Calculated properties

tetragonal SrAuZn2Sn (space group I4mm), germanium-on-tin substitution, 11.1% Ge-doped by GGA-PBEsol -> mean density of states in a window of roughly ±0.4 eV centred on E_F 0.354 states/eV per atom
monoclinic Fe3Co2Pt3Ni4 (space group Pm) by TM -> mean density of states in a window of roughly ±0.4 eV centred on E_F 0.687 states/eV per atom, spin polarization P close to the Fermi level -43.18 %, maximum atom-resolved spin moment 2.968 μB
orthorhombic TaRuCoPt (space group Pmmm), nickel-on-cobalt substitution, site fraction 1/8 by r²SCAN -> mean density of states in a window of roughly ±0.4 eV centred on E_F 0.644 states/eV per atom
tetragonal SrGa3Al4 (space group P4/mmm), germanium-on-aluminum substitution, site fraction 1/16 by HSE -> mean density of states in a window of roughly ±0.4 eV centred on E_F 0.231 states/eV per atom
tetragonal Be12Au (space group I4/mmm) by AM05 -> mean density of states in a window of roughly ±0.4 eV centred on E_F 0.238 states/eV per atom
monoclinic Zr3FeSi3 (space group C2/m), cobalt-on-iron substitution, site fraction 1/6 by AM05 -> mean density of states in a window of roughly ±0.4 eV centred on E_F 0.552 states/eV per atom
tetragonal Sr2Cu3InSn4 (space group P-4m2) by SOGGA11 -> mean density of states in a window of roughly ±0.4 eV centred on E_F 0.330 states/eV per atom
B11 TiAg (space group P4/nmm), tungsten-on-silver substitution, site fraction 1/16 by WC -> mean density of states in a window of roughly ±0.4 eV centred on E_F 0.669 states/eV per atom